* La-Co-In compound La2Co2In (space group Cmmm, orthorhombic): DFT (r2SCAN) avg. Bader charge (La) 1.30 e, avg. Bader charge (Co) -0.83 e, avg. Bader charge (In) -0.94 e
* Ti17O24N6 (space group C2): r2SCAN+U shifted to the HSE06 gap RI (long-wavelength limit) 2.68, ε_inf 7.16, refractive index at 589 nm 2.24, Δn (long-wavelength limit) 0.274, refractive-index anisotropy at 589 nm 0.335, lowest photon energy with direct absorption coefficient α_dir ≥ 1 μm⁻¹ 1.16 eV
* Ta-Ni-Au compound Ta2Ni9Au (space group P4/mmm, tetragonal): DFT (r2SCAN) avg. Bader charge (Ta) 1.36 e, avg. Bader charge (Ni) -0.24 e, avg. Bader charge (Au) -0.56 e
* Sr5Cu2O8 (space group I4/mmm): DFT (r2SCAN) principal EFG component V_zz at the Cu site -9.67 ×10²¹ V/m², (V_xx − V_yy)/V_zz at the Cu site 0.00, size of the Cu NMR quadrupolar coupling C_Q 51.5 MHz, highest-frequency Cu NQR line 25.7 MHz, principal EFG component V_zz at the O site 12.7 ×10²¹ V/m², (V_xx − V_yy)/V_zz at the O site 0.26
* GeCl2 (space group C2/c, monoclinic): r2SCAN+rVV10 hole effective mass m_h* at 3° to the [10−1] axis 0.59 m₀, hole effective mass along [010] 0.80 m₀, hole effective mass m_h* at 18° to the [101] axis 3.5 m₀
* Ti-Cu-Ga compound Ti5Cu2Ga5 (space group C2/m, monoclinic): DFT (r2SCAN) principal EFG component V_zz at the Cu site 2.01 ×10²¹ V/m², (V_xx − V_yy)/V_zz at the Cu site 0.41, size of the Cu NMR quadrupolar coupling C_Q 10.7 MHz, highest-frequency Cu NQR line 5.49 MHz
* Y-Ru-In compound YRuIn5 (space group P4/mmm, tetragonal): DFT (r2SCAN) real dielectric function ε_1(633 nm) 4.9, imaginary relative permittivity (2nk) at 633 nm 20
* LiNO3 (space group R-3c, rhombohedral): DFT (r2SCAN) linear pressure coefficient of E_g 11.8 meV/GPa, computed band gap volume deformation potential -0.53 eV, computed hydrostatic deformation potential of the lowest direct gap (dE/d ln V) -0.34 eV, inverse volume compressibility 45.3 GPa [experimental value: bulk modulus = 40 GPa]
* KCe(SO4)2 (space group P-1, triclinic): r2SCAN+U shifted to the HSE06 gap lowest photon energy with direct absorption coefficient α_dir ≥ 1 μm⁻¹ 6.89 eV, computed absorption onset energy minus bandgap 2.08 eV, lowest photon energy with direct absorption coefficient α_dir ≥ 10 μm⁻¹ 7.90 eV, α at 589 nm (direct transitions only) 0.00 per μm, η_max of an ideal 0.5 μm thick solar cell (direct transitions only) 0.0 %
* barium tin telluride BaSnTe2 (space group P2_1/c, monoclinic): r2SCAN+rVV10 shear modulus μ 10.8 GPa, E-modulus 27.2 GPa, Poisson ratio (ν) 0.26, density 5.69 g cm⁻³, inverse volume compressibility 15.8 GPa, universal anisotropy 4.4
* cesium cadmium chloride Cs4CdCl6 (space group R-3c, rhombohedral): r2SCAN+rVV10 atomic volume 35 Å³/atom
* CeGaSbO6 (space group P-31c, trigonal): DFT (r2SCAN) atomic volume 13 Å³/atom